Simulation summary

Q: What does PBEsol on HSE06 geometries give for Mg on Hf's site next to Si on Hf's site in HfZrO4 [Pc] (polar orthorhombic phase, Hf and Zr in alternate (001) planes, charge -1, spin 1/2, about C1 symmetry, nucleus: Si with 4 O at 1.60 to 1.69 Å and 1 Zr at 2.94 Å, part of the defect, 3.24 Å from the atom with the most spin) (remark: this charge is never the stable one; the isotropic part lacks core polarization)?
A: The A_iso(²⁹Si) is 2.69 MHz and the axial component b of the ²⁹Si hyperfine tensor (A∥ = a + 2b) is -0.36 MHz.

Task: estimate the r2SCAN+rVV10 result for an O atom (in HO4Ru; bonded to Ru, and to Si of the surface; O-Ru 2.05 Å, O-surface Si 1.61 Å; one of 2 alike) of reacted RuO4 (split into HO3Ru (with H from the slab, on Si) and O (on Si)) on H-terminated Si(110) (one H per top-layer Si atom) (surface concentration Γ = 0.80 nm⁻²) (remark: other products may be lower).
Answer: Δz above the uppermost heavy atom of the adsorbate-free surface 1.4 angstrom

Task: estimate the r²SCAN result for an H atom (of a hydroxyl; nearest O at 0.975 and 1.97 Å; its O has Ga at 1.88 Å (which has 4 O), Ga at 2.02 Å (5 O)) at interstitial H (charge -1; as a hydroxyl; nearest metals Ga at 2.4 Å, Ga at 2.4 Å, In at 3.0 Å, In at 3.0 Å and Zn at 3.3 Å) in amorphous mixed oxide of indium, gallium and zinc in the atomic proportions 3:1:1 (remark: such values missed their lab check, which had only other elements; a learned potential made the glass; metals trap two of the electrons, and in HSE06 such forms are almost never as stable as charge +1; includes a lasting rearrangement of the glass).
Answer: quadrupolar coupling C_Q(²H) 0.260 MHz and η (EFG) 0.10

Q: What does HSE06-D3(BJ)//r2SCAN+rVV10 give for the reaction HfCl2* + F* + HCl(g) → HfCl3* + HF(g) at a top Hf atom (originally bonded to 6 F) on HfF4(-111) (1.78 nm² cell) (remark: not checked against measurements; a state may be metastable)?
A: The energy of reaction for ligand uptake is 0.41 eV.

Q: What does harmonic transition-state theory on RPBE//rev-vdW-DF2 give for the reaction Ir(acac)(CO)2* → Ir(acac)(CO)* + CO* on Ir(211) precovered with 6.6 CH3 per nm² (1.82 nm² cell, acac: acetylacetonate) (remark: may be too fast, as any rise to the separated fragments isn't counted; the reactant is unbound in this method, so this means little)?
A: The decadic logarithm of the forward rate coefficient in s⁻¹ at 200 °C is 11.8, the decadic logarithm of the forward rate coefficient in s⁻¹ at 300 °C is 12.0 and the decadic logarithm of the forward rate coefficient in s⁻¹ at 400 °C is 12.1.

Task: estimate the r²SCAN result for Si on Ga's site next to Si on Ga's site in zinc-blende GaP [F-43m] (charge 0, Cs symmetry, local vibrational mode: the 3rd highest of 6) (remark: the structure may be metastable in r2SCAN).
Answer: Δω_harm (²⁸Si → ³⁰Si, both defect Si atoms) -9.0 cm-1

Q: What does PBEsol on r2SCAN geometries give for one impact of a neutral 35 eV Ar atom on GaN(0001) with 0.75 ML Cl (three per four top-layer Ga atoms) (polar angle 0°, aim offset 0.1 Å from the middle of the largest open gap between the top atoms, incoming line 0.89 Å from Ga (0.1 Å below top) and 0.96 Å from N (0.7 Å below top), 0 K substrate) (remark: not checked against measurements; a longer run might end differently; one trajectory, not a mean; too near zero to tell its sign)?
A: The net energy change of the relaxed slab plus any departed species at rest, relative to the pristine slab and the free projectile is 0.03 eV.

Q: What does HSE06 give for the complex formed by a Zn dopant on an Al site and a N dopant on an O site (Zn_Al–N_O) in alpha-Al2O3 [No. 167] (energetically preferred configuration in each charge state) (remark: the supercell may bias an open shell's anisotropy; not checked against measurements)?
A: The lowest principal elastic dipole moment at charge -1 and E_F = E_v (positive sign: defect expands the lattice) is 5.2 eV, the elastic dipole tensor, middle principal component, q = -1, E_F at VBM, positive if the defect expands the lattice is 16.5 eV and the largest principal value of the elastic dipole tensor in charge state -1 with the Fermi level at the VBM (positive for lattice expansion) is 17.0 eV.

Q: What does r2SCAN on HSE06 geometries give for the complex formed by interstitial O and an Al dopant on an Y site (O_i–Al_Y) in cubic Y2O3 [No. 206] (charge +1, spin 1/2, on the Y site with 6 O at a mean 2.28 Å, about C1 symmetry, nucleus: Y with 6 O at 2.22 to 2.36 Å, 2.32 Å from the atom with the most spin) (remark: this charge is never the stable one)?
A: The net unpaired spin inside the atomic Voronoi polyhedron is -0.007 electrons.

Q: What does r2SCAN ΔSCF on r2SCAN+rVV10 geometries give for a C atom (in C9H17N2O3Zr; bonded to 2 H, N and O) of the adsorbed product of the step O-Zr(C5H5)(NMe2)2* + O3 → O-Zr(C5H5)(NMe2)(NMeCH2-OOOH)* (earlier: ZrCp(NMe2)3 binds at O-H and loses NMe2 as HNMe2) on hydroxylated monoclinic ZrO2(-111) surface (4.5 bridging OH/nm²) (surface concentration Γ = 0.75 nm⁻²) (remark: its lab check passed, but had no case like this; the product may have lower forms)?
A: The C 1s binding energy (referenced to the vacuum level of the adsorbate-free surface, calibrated to one measured line) is 291.53 eV.

Q: What does r2SCAN+rVV10//rev-vdW-DF2 give for Cl loss from SiH2Cl2* to give SiH2Cl* and Cl* on the Si-terminated (10-12) facet of TaSi2 already carrying 6.5 I adatoms per nm² (slab cell with a surface area of 1.53 nm²) (remark: the same calculation in rev-vdW-DF2 missed its lab check on clean surfaces' barriers; the layer rearranges into a higher form than its reference, and a lower one may exist; the search may have missed a lower arrangement of the layer; it binds differently on the clean surface)?
A: The change in apparent activation energy relative to the clean surface, both measured from the gas phase is 2.51 eV.

Task: estimate the r²SCAN result for a Ga atom (bonded to 4 O; 3.80 Å from the defect) at an O vacancy holding one H (charge +1; as H on metal; the missing O was bonded to 1 Ga and 2 Zn; nearest metals Zn at 1.7 Å, Zn at 1.8 Å, Ga at 2.9 Å, Zn at 3.0 Å and Zn at 3.5 Å) in amorphous Ga-Zn oxide (Ga:Zn = 1:5) (remark: such values missed their lab check; a learned potential made the glass).
Answer: gallium-71 quadrupolar coupling C_Q 22.5 MHz and η (EFG) 0.61